Hf4C3N (space group R-3m), ε_biax = +1% in the (0001) plane / PBE+SOC / density of states within about 0.2 eV of the Fermi level: 0.146 states/eV per atom
ReVTi (space group Imma) / PET-OMAD-S (machine-learned potential) / shear modulus (Hill average): 58.88 GPa / Young's modulus (Hill average): 160.6 GPa / Poisson's ratio (Hill average): 0.364 / longitudinal speed of sound in a polycrystal: 5.134 km/s / transverse speed of sound in a polycrystal: 2.373 km/s / elastic Debye temperature: 322.0 K
SnGe2Si (space group Cm), -3% [100] uniaxial strain / PET-OMat-S (machine-learned potential) / volume: 25.3 Å³ per atom
PdPt2CoSi4 (space group Pm), ε_biax = -2% in the (100) plane / GGA-PBE / longest distance from Pt to its first shell of neighbours: 2.883 Å / strain normal to the (100) plane: 1.915 %
Zn2Mg3O5 (space group R-3m) / MACE-MPA-0+D3(BJ) (machine-learned potential) / volume: 9.6 Å³ per atom
GeSn7 (space group P-43m), +1.6% uniaxial strain along [110], other dimensions held / r²SCAN / density of states within about 0.2 eV of the Fermi level: 0.058 states/eV per atom / energy relative to the unstrained cell: 2.005 meV/atom / uniaxial stress, positive in tension: 1.287 GPa
In2PAs (space group R3m) / GGA-PBE / density: 4.981 g/cm³ / mean distance to the nearest neighbour: 2.606 Å / lattice constant a: 4.291 Å / lattice constant c: 21.04 Å / mean distance from the In site to its 4 nearest neighbours: 2.629 Å
NiRuGe2 (space group P4/mmm), shear strain of +1.8% between the [110] and [001] directions / GGA-PBEsol / density of states within about 0.2 eV of the Fermi level: 0.497 states/eV per atom / mean Fermi velocity: 4.279 10⁵ m/s / energy relative to the unstrained cell: 0.431 meV/atom / shear stress: 0.665 GPa